First-principles data

An N dangling bond (backed by two Si) (charge 0; spin moment 1 μB; 3.3 Å into the amorphous Si3N4 from the interface at the Ga face (0001) of GaN; nearest its centre are N at 0.0 Å, Si at 1.7 Å and Si at 1.7 Å) in a stack of GaN/Si₃N₄ heterostructure formed on the polar surfaces of GaN was studied in PBEsol on HSE06 geometries (remark: atoms' shifts narrowly missed their lab check; one small model of the interface), where its defect-induced initial-state N 1s core-level shift for one atom 0.0 Å from the defect center equals 0.31 eV, its initial-state Si 2p core-electron binding energy shift (ΔCEBE) induced by the defect on one atom lying 1.7 Å from its centre, the lower in value of 2 classes at that radius equals -0.18 eV, its defect-induced Si 2p core-level binding energy shift (initial-state approximation, single atom at 1.7 Å from the defect centre, higher-valued of 2 groups there) equals -0.10 eV, its defect-induced initial-state N 1s core-level shift for one atom 2.5 Å from the defect center equals 0.15 eV, its initial-state N 1s core-electron binding energy shift (ΔCEBE) induced by the defect on one atom lying 2.6 Å from its centre, the lower in value of 2 classes at that radius equals -0.01 eV and its defect-induced N 1s core-level binding energy shift (initial-state approximation, single atom at 2.6 Å from the defect centre, higher-valued of 2 groups there) equals 0.13 eV.